Simulation summary

Na5CoO2(CO3) in Pmm2
functional: DFT (r2SCAN)
formation energy: -1.53 eV per atom

Li3Ga14 in R3m
functional: DFT (r2SCAN)
formation energy: -0.17 eV per atom

Sb$_2$S$_3$ in P2$_1$/m
functional: r²SCAN+rVV10
formation energy: -0.29 eV per atom
measured: Sb2S3 (amorphous, orange): formation enthalpy = -36 kcal/mol (298 K)

Be$_2$ReO$_3$(CN)$_3$ in R3
functional: DFT (r2SCAN)
formation energy: -0.57 eV per atom

RbAuHfTe$_3$ in P2$_1$/m
functional: r²SCAN+rVV10
formation energy: -0.87 eV per atom

KNi$_2$S$_3$ in P-3m1
functional: r²SCAN+rVV10
formation energy: -0.74 eV per atom

Na$_4$WO$_5$ in P-1
functional: DFT (PBE)
formation energy: -1.98 eV per atom

CsNiO$_2$ in C2/c
functional: r²SCAN+U
formation energy: -1.11 eV per atom